First-principles data

Si: silicon with 1 C, 1 O, 1 Si and 1 H added, structure 986045
functional: PBEsol
ΔE vs. initial structure: -1.81 eV